| crystal | system | method | remark | result |
|---|---|---|---|---|
| amorphous Ga-Zn-O with Ga:Zn = 5:1 | O atom (bonded to 3 Ga at 1.83 to 1.98 Å), pristine structure from quench run 6 | r2SCAN | such values missed their lab check; a learned potential made the glass | C_Q(¹⁷O) 4.66 MHz; EFG asymmetry parameter η 0.50 |
| amorphous Ga-Zn-O with Ga:Zn = 1:5 | O atom (bonded to 1 Ga and 2 Zn; 3.44 Å from the defect) at an O vacancy (charge 0; the missing O was bonded to 4 Zn; nearest metals Zn at 1.3 Å, Zn at 1.7 Å, Zn at 1.8 Å, Zn at 2.9 Å and Zn at 3.5 Å) | LAK on r2SCAN geometries | such values missed their lab check; a learned potential made the glass | C_Q(¹⁷O) 4.59 MHz |
| amorphous Ga2O3 | O atom (bonded to 3 Ga; 2.72 Å from the defect) at an O vacancy holding two H (charge 0; as two H on metals; the missing O was bonded to 3 Ga; nearest metals Ga at 1.8 Å, Ga at 1.9 Å, Ga at 2.0 Å, Ga at 2.8 Å and Ga at 3.2 Å) | r2SCAN | such values missed their lab check; a learned potential made the glass | C_Q(¹⁷O) 3.12 MHz; EFG asymmetry parameter η 0.57 |
| amorphous In-Ga-Zn-O (In:Ga:Zn = 2:1:1) | O atom (bonded to 3 In and 1 Ga; 2.54 Å from the defect) at an O vacancy with one H 2.6 Å away (charge -1; as H on metal; the missing O was bonded to 3 In; the metals nearest to the vacant site are In at 1.7 Å, In at 1.8 Å, In at 2.3 Å, In at 3.1 Å and Ga at 3.4 Å) | r2SCAN | such values missed their lab check; a learned potential made the glass; it may ionize in a larger cell; metals trap two of the electrons, and in HSE06 such forms are almost never as stable as charge +1 | C_Q(¹⁷O) 1.91 MHz; EFG asymmetry parameter η 0.70 |
| amorphous In-Ga-O with In:Ga = 1:2 | O atom (bonded to 3 Ga at 1.86 to 2.07 Å), pristine structure from quench run 4 | r2SCAN | such values missed their lab check; a learned potential made the glass; the sign means little, as η is near 1 | C_Q(¹⁷O) 5.47 MHz; EFG asymmetry parameter η 0.99 |
| amorphous In-Ga-Zn-O (In:Ga:Zn = 1:3:6) | O atom (bonded to 1 In and 3 Zn; 2.86 Å from the defect) at an O vacancy holding two H (charge +2; as one H on metal and a hydroxyl; the missing O was bonded to 4 Zn; nearest metals Zn at 1.8 Å, Zn at 2.1 Å, Zn at 2.7 Å, Zn at 2.9 Å and Ga at 3.5 Å) | r2SCAN | such values missed their lab check; a learned potential made the glass; the sign means little, as η is near 1 | C_Q(¹⁷O) -1.91 MHz; EFG asymmetry parameter η 0.99 |
| amorphous In-Ga-O with In:Ga = 2:1 | O atom (bonded to 2 In and 1 Ga; to 3 In without the defect; 2.90 Å from the defect) at interstitial H (charge -1; as a hydroxyl; nearest metals Ga at 2.4 Å, In at 2.5 Å, In at 2.6 Å, In at 2.6 Å and In at 2.9 Å) | LAK on r2SCAN geometries | such values missed their lab check; a learned potential made the glass; it may ionize in a larger cell; metals trap two of the electrons, and in HSE06 such forms are almost never as stable as charge +1 | C_Q(¹⁷O) 4.95 MHz |
| amorphous In-Zn-O with In:Zn = 2:1 | O atom (bonded to 2 In and 2 Zn; 3.42 Å from the defect) at an O vacancy holding two H (charge +2; as one H on metal and a hydroxyl; the missing O was bonded to 1 In and 2 Zn; nearest metals Zn at 1.7 Å, In at 2.1 Å, Zn at 2.5 Å, In at 3.4 Å and In at 3.5 Å) | LAK on r2SCAN geometries | such values missed their lab check; a learned potential made the glass; the sign means little, as η is near 1 | C_Q(¹⁷O) 3.16 MHz |
| low-density a-InGaZnO<sub>4</sub> model with ρ = 5.24 g·cm⁻³ | O atom (bonded to 2 In and 2 Zn; 3.73 Å from the defect) at interstitial H (charge +1; as a hydroxyl; nearest metals Zn at 2.5 Å, In at 2.7 Å, Zn at 3.0 Å, Zn at 3.1 Å and Ga at 3.4 Å) | r2SCAN | such values missed their lab check; a learned potential made the glass; includes a lasting rearrangement of the glass | C_Q(¹⁷O) 2.04 MHz; EFG asymmetry parameter η 0.38 |
| amorphous In-Zn oxide (In:Zn = 1:5) | O atom (bonded to 4 Zn; 3.91 Å from the defect) at interstitial H (charge +1; as a hydroxyl; nearest metals Zn at 2.2 Å, Zn at 2.4 Å, Zn at 2.4 Å, Zn at 2.7 Å and In at 2.7 Å) | HSE06 on r2SCAN geometries | such values missed their lab check; a learned potential made the glass; includes a lasting rearrangement of the glass | C_Q(¹⁷O) 2.97 MHz |
| amorphous In-Ga-Zn-O (In:Ga:Zn = 1:4:1) | O atom (bonded to 3 Ga at 1.82 to 1.98 Å), pristine structure from quench run 3 | HSE06 on r2SCAN geometries | such values missed their lab check; a learned potential made the glass | C_Q(¹⁷O) 5.16 MHz |
| amorphous In-Ga-Zn oxide (In:Ga:Zn = 1:2:1) | O atom (bonded to 2 In and 2 Ga; 2.81 Å from the defect) at interstitial H (charge -1; as H on metal; nearest metals In at 1.7 Å, Ga at 1.8 Å, Ga at 2.5 Å, Zn at 3.1 Å and Ga at 3.4 Å) | r2SCAN | such values missed their lab check; a learned potential made the glass; usually not the lowest form at this charge; includes a lasting rearrangement of the glass | C_Q(¹⁷O) -1.82 MHz; EFG asymmetry parameter η 0.27 |